Simulation summary

Q: What does r2SCAN on HSE06 geometries give for a vanadium dopant on a B site in c-boron nitride (charge 0, spin 1, about Td symmetry, nucleus: B with 4 N at 1.55 to 1.57 Å, 4.44 Å from the atom with the most spin, mean of 12 alike) (remark: in a test radical the isotropic part was over 25% off the all-electron value)?
A: The a_iso(¹¹B) is 0.16 MHz and the ¹¹B anisotropic hyperfine constant b (A∥ = a + 2b) is 0.27 MHz.